First-principles data

Calculations on an intermediate of the gas-phase ligand exchange PtH(CH3)2Cp + AlH3 → PtH2(CH3)Cp + AlH2(CH3) (singlet spin state, old bonds retained alongside the new) with ωB97X-D3(BJ) yield a Pt-C distance (bond that the reaction breaks) of 2.30 Å, a Pt-C Mayer bond order (bond that the reaction breaks) of 0.40, a Al-H distance (bond that the reaction breaks) of 1.83 Å, a Al-H Mayer bond order (bond that the reaction breaks) of 0.32, a Pt-H distance (bond that the reaction forms) of 1.65 Å and a Pt-H Mayer bond order (bond that the reaction forms) of 0.54.